First-principles data

optB86b-vdW predicts that a neutral C-on-B antisite in YRhBC (P4/nmm) (32-atom cell, from the pure elements) (remark: doubtful: it includes the strain energy of another functional's geometry) has a formation enthalpy of 0.77 eV. hybrid DFT (HSE06) predicts that Ag_Mg (site 3 of 3) in Sn3Mg4Ba2Ge (C222) (1-in-12 replacement) has a ΔE_sub of 0.36 eV.